Compound & Symmetry & Functional & Result \\
\hline
BaSrBiSbO6 & F-43m & GGA-PBEsol & cell volume per atom 15 Å^3/atom \\
WRhNi2 & P4/mmm & HSE06 hybrid DFT & mean density of states in a window of roughly ±0.2 eV centred on EF 0.924 states/eV per atom; average vF 2.962 10⁵ m/s; VRH shear modulus G 77.91 GPa; polycrystalline Young's modulus (Hill) 213.9 GPa; C11 391.0 GPa; C12 226.7 GPa \\
PdNS2F6 & Cmmm & rev-vdW-DF2 & formation energy per atom -0.9 eV atom⁻¹ \\
Ca2ZrO4 & I4/mmm & HSE06 hybrid DFT & computed smallest valence-to-conduction band gap at the same k-point 4.976 eV \\